- the reaction HCOOH* → CHOH* + O* on Ru(0001) precovered with 2.9 PF3 per nm², 1.02 nm² cell: r2SCAN+rVV10//rev-vdW-DF2 (remark: the same calculation in rev-vdW-DF2 missed its lab check on clean surfaces' barriers; an adsorbed state may be short-lived) reverse activation barrier from the separately adsorbed products 1.34 eV
- 4H-carborundum (P6_3mc, No. 186), Ge_Si–F_C pair, 4H polytype, charge 0, spin 1/2, on the hexagonal site of Si and the quasi-cubic site of C, about C1 symmetry, nucleus: Ge with 3 C at 1.95 to 2.06 Å, part of the defect, 3.53 Å from the atom with the most spin: HSE06 quadrupole coupling eQVzz/h of ⁷³Ge -24.9 MHz, field-gradient asymmetry η 0.66, net spin on the atom (in its Voronoi cell) 0.006 electrons, net s spin on the atom (in its PAW sphere) 0.001 electrons, net p spin on the atom (in its PAW sphere) 0.001 electrons, net d spin on the atom (in its PAW sphere) 0.002 electrons
- P6_3mc ZnO with a substitutional Bi_Zn concentration of 5.9×10²⁰ cm⁻³ (1.39% of Zn sites), periodic array of neutral dopants, at the undoped r2SCAN lattice, no spin-orbit coupling: r2SCAN (remark: not checked against measurements) band velocity relative to the undoped band's (corrected for the array's band folding, at the Fermi surface) 0.94, spectral weight kept by the unfolded band (at the Fermi surface) 90 %, share of the band on Bi (at the Fermi surface) 1.8 %, share of the band on the replaced atom before doping (at the Fermi surface) 0.6 %
- a-InGaZnO4 (cooling rate 3 K/ps), O atom (bonded to 1 In, 1 Ga and 2 Zn; 2.65 Å from the defect) at an O vacancy with one H 2.4 Å away (charge -1; as H on metal; the missing O was bonded to 2 Ga and 1 Zn; the metals nearest to the vacant site are Zn at 1.4 Å, Ga at 1.4 Å, Ga at 2.0 Å, Zn at 3.4 Å and Zn at 3.7 Å): LAK on r2SCAN geometries (remark: such values missed their lab check; a learned potential made the glass; it may ionize in a larger cell; metals trap two of the electrons, and in HSE06 such forms are almost never as stable as charge +1) quadrupole coupling C_Q of ¹⁷O -3.47 MHz
- reaction Mo(PhEt)2* + O* → Mo(PhEt)* + cyclo[C(CH2CH3)(O)CHCHCHCHCH]* on Mo(110) precovered with 9.1 O per nm², 1.75 nm² cell, PhEt: ethylbenzene: harmonic transition-state theory on r2SCAN+rVV10//rev-vdW-DF2 (remark: the same calculation in rev-vdW-DF2 missed its lab check on clean surfaces' barriers; includes a transfer of charge that depends on the cell, and is probably overstated; the path may rise further; only an estimate, as no saddle converged; may be too fast, as any rise to the separated fragments isn't counted) log10 of the forward rate constant in s⁻¹ (200 °C, per site at unit coverages) -4.9, log10 of the forward rate constant in s⁻¹ (300 °C, per site at unit coverages) -1.9, log10 of the forward rate constant in s⁻¹ (400 °C, per site at unit coverages) 0.2
- SiO2(101) (α-cristobalite, 4.9 single silanols/nm²), reaction O-SiH2(NEt2)* + H2O → O-SiH(NEt2)(OH)* + H2 (co-reactant's ligand exchange; following O-H* + SiH2(NEt2)2 → O-SiH2(NEt2)* + HNEt2; the grafted Si is bonded to one O of the surface), 1.63 nm² cell: HSE06-D3(BJ)//r2SCAN+rVV10 with a ωB97M-V cluster correction (remark: not checked against measurements; includes a rearrangement after desorption) desorption energy of the gaseous product -0.41 eV
- H-terminated Si(100)-(2×1) (one H per dimer atom), band of the antisymmetric deformation of CH3 bonded to C (12 modes per cell) at the reacting site after the step Si-H* + Mo(NtBu)2(NMe2)2 → Si-Mo(NtBu)2(NMe2)* + HNMe2, 1.2 nm² cell: PBEsol (remark: not checked against measurements; the product may have lower forms; rough, from few k-points) infrared intensity (per cell, summed over both in-plane directions) 87 km/mol
- bare (0001)-oriented slab of hexagonal La2O3, I atom (bonded to 3 La of the surface) of reacted SiH2I2 (split into H2ISi (on La and O) and I (on La)), coverage 0.83 per nm²: PBEsol ΔSCF on r2SCAN+rVV10 geometries (remark: its lab check passed, but had no case like this; other products may be lower; a little less sure, as it converged slowly) core-level I 3d5/2 binding energy (from the vacuum level of the adsorbate-free surface, calibrated to one measured line) 623.52 eV
- near-interface Hf-O bond (regular, non-defective) in the HfSiO4/Si(001) stack, 1.4 Å into the amorphous HfSiO4 from interface 1, the upper (001) face of Si against HfSiO4, total charge 0, reaction: Hf-O + H2O → Hf-OH + H-O: HISS (remark: one path at one site in one model; the bonds that change differ from those named; not checked against measurements) forward barrier 1.65 eV, reverse barrier 0.39 eV, reaction energy (final less initial state) 1.26 eV
- clean Ir(111), band of the wag of SiH2 bonded to three Ir (mixed with the in-plane vibration of H bonded to three Ir; one mode per cell) at the reacting site before the step SiH3* → SiH2* + H* (earlier: SiH4 dissociates at its bond to H), 1.0 nm² cell: r2SCAN+rVV10 (remark: one H had left the Si atom beforehand, which the equation doesn't show) share of the named motion in the band 76 %
- nickel substituting for aluminum at the coincidence interface of NiAl(110) with N-terminated wurtzite-type AlN(000-1), one antisite atom per 0.93 nm², matched at 8:11 surface cells, rotated by 12.4°, AlN strained by 3.7% and -2.7%: r2SCAN (remark: not checked against measurements; an idealized interface, with no sites tried inside the AlN) segregation energy from a substitutional site in bulk NiAl (negative if bound) (most stable site) -0.46 eV
- iridium monosilicide (Pnma, No. 62), silver impurity atoms dissolved, rich limits set by the pure elements or spontaneous vacancies, ignoring other compounds: optB86b-vdW on r2SCAN geometries (remark: the same calculation in r2SCAN missed its lab check) equilibrium activation energy of diffusion by Si vacancies, from its most stable site (Ir-rich) 3.52 eV, equilibrium activation energy of diffusion by Si vacancies, from its most stable site (Si-rich) 7.41 eV
- Si–O bond-breaking reaction between H2O and the organosilicate low-k model compound Si(CH3)2F-OSiH3 in the aqueous phase, 3 further explicit waters, in pure water, associative path: DLPNO-CCSD(T)/CBS//B3LYP-D4 plus ωB97M-V/SMD solvation (remark: this method missed its lab check; in ωB97M-V/SMD it lies below a neighboring minimum, so is no barrier from that side) Gibbs energy of the second transition state relative to the separated reactants (H transfer, 25 °C) 101.5 kJ/mol, Gibbs energy of the third transition state relative to the separated reactants (Si-O breaks and H transfer, 25 °C) 99.8 kJ/mol
- ZnEt2 adsorbed on bare zinc-blende ZnS(110), coverage 0.82 per nm², intact: ωB97M-V//r2SCAN+rVV10 (remark: the same calculation in r2SCAN+rVV10 missed its lab check) adsorption energy (negative if bound) -1.06 eV
- Pd adatom on monolayer 1H-MoS2 (free-standing, one S vacancy in the upper face) under 6% biaxial tension, where it lands from above: r2SCAN+rVV10 Bader charge of Pd -0.21 e, Hirshfeld moment of Pd 0.00 μB, net spin moment 0.0 μB, shortest Pd-Mo distance 2.66 Å
- rutile TiO2 with 4 interstitial H and 1 Ti vacancy in 16 formula units, lowest arrangement found, stress-free, space group P1, the ideal rutile cell's axes a ≤ b: r2SCAN+rVV10 (remark: not checked against measurements; the rutile cell can't hold a distortion that may lower it; the cell is polar, so this may be a frozen ferroelectric's response; undoped rutile TiO2 comes out much too soft; includes local shifts around the defects) ionic polarization from formal charges 6.9 μC/cm²